Simulation summary

1. a-InGaZnO₄ (low density, 5.24 g/cc), Zn atom (bonded to 3 O; to 4 O without the defect; 3.83 Å from the defect) at an O vacancy (charge 0; the missing O was bonded to 1 In and 2 Zn; nearest metals Zn at 1.6 Å, In at 1.8 Å, Zn at 2.1 Å, Zn at 3.8 Å and In at 4.0 Å): r2SCAN meta-GGA (remark: such values missed their lab check; a learned potential made the glass) ⁶⁷Zn quadrupolar coupling constant C_Q 54.6 MHz, quadrupolar asymmetry parameter ηQ 0.27